Calculated properties

Within r²SCAN, the (112) surface of molybdenum silicide Mo₂Si (space group I4/mcm, tetragonal) is found to have a work function φ of 4.16 eV.